Within GGA-PBEsol, Mg4SeSTe2 (space group Ama2, orthorhombic) is found to have a formation energy per atom of -1.03 eV/atom.

ordered Cd0.75Hg0.25Te (space group Pmm2, orthorhombic) was studied in r²SCAN, where its cell volume per atom equals 35.3 Å3/atom.

Cu3Au-type Pd3Sn was studied in PET-OMat-S (machine-learned potential), where its Hill shear modulus equals 56.26 GPa, its Hill-averaged Young's modulus equals 149.5 GPa, its elastic tensor component C11 equals 200.2 GPa, its elastic tensor component C12 equals 118.7 GPa, its elastic tensor component C44 equals 69.81 GPa and its VRH Poisson's ratio equals 0.329.

Within r²SCAN, Ta3NbW2Pt2 (space group Pmm2) is found to have a theoretical density of 17.24 g cm⁻³, a mean nearest-neighbor separation of 2.760 Å, a lattice parameter along the a axis of 3.264 Å, a cell parameter along the b axis of 6.601 Å, a c-axis length of 6.231 Å and a Pt-site bond length averaged over the 8 nearest neighbours of 2.816 Å.

PuRuB4 (space group Cmmm, orthorhombic) was studied in HSE06 (remark: not the ground state), where its net spin moment equals 0.84 μ_B/atom.

Sr3Ti2O7 (space group Imm2, orthorhombic) (constrained to the Ca3Ti2O7 lattice) was studied in GGA-PBEsol, where its mean nearest-neighbor separation equals 2.040 Å and its avg. 1NN shell distance (Sr site) equals 2.548 Å.

Within HSE06+D3, C28H32HgO9 (space group C2, monoclinic) is found to have a theoretical density of 1.823 g cm⁻³, a mean nearest-neighbor separation of 1.145 Å, a lattice parameter along the a axis of 29.79 Å, a cell parameter along the b axis of 5.781 Å, a c-axis length of 7.546 Å and an interaxial angle β in the conventional cell of 91.37 deg.

Within r²SCAN, B7N5P2 (space group R3m) (-0.75% biaxial strain in the (11-20) plane) is found to have a c-axis length of 47.53 Å, a theoretical density of 3.353 g cm⁻³, a mean nearest-neighbor separation of 1.599 Å, a minimum first-shell coordination distance d_min of N of 1.545 Å, a longest N–neighbour distance in the first coordination sphere of 1.666 Å and a lattice strain Δd/d0 of the (11-20) planes of 0.297 %.